Calculated properties

Ba2As2O7 (barium pyroarsenate) (Imma) by PBEsol -> effective mass of electrons 0.30 mₑ
In4AlP3N2 (Cm) by HISS -> effective mass of electrons 0.11 mₑ
LaAuSO2 (P21) by r2SCAN (remark: doubtful) -> effective mass of electrons 0.99 mₑ
AcSBr (P4/nmm) by PBEsol -> effective mass of electrons 0.58 mₑ